According to r²SCAN, (Zn, Zr) co-doped layered hexagonal GaN with 8.33% Zn and 8.33% Zr on the cation sites, layers held flat (Ga40Zn4Zr4N48 SQS supercell, one configuration, coherent with wurtzite (0001) at +2% biaxial strain) (remark: not checked against measurements) has an energy relative to the wurtzite film of 358.3 meV per formula unit.

At the PBEsol level, layered hexagonal GaN alloyed with In (8.33% of the cation sublattice), flat layers imposed (Ga44In4N48 SQS supercell, one configuration, coherent with wurtzite (0001) at -1% biaxial strain) (remark: not checked against measurements) shows an energy relative to the wurtzite film of 590.0 meV per formula unit.

According to r2SCAN+rVV10, (Zn, Zr) co-doped layered hexagonal AlN with 16.7% Zn and 16.7% Zr on the cation sites, layers held flat (Al32Zn8Zr8N48 SQS supercell, one configuration, coherent with wurtzite (0001) at +2% biaxial strain) (remark: not checked against measurements) has an energy relative to the wurtzite film of 199.6 meV per formula unit.

At the LDA level, (Zn, Ti) co-doped layered hexagonal AlN with 8.33% Zn and 8.33% Ti on the cation sites, layers held flat (Al40Zn4Ti4N48 SQS supercell, one configuration, coherent with wurtzite (0001) at -3% biaxial strain) (remark: not checked against measurements) shows an energy relative to the wurtzite film of 573.8 meV per formula unit.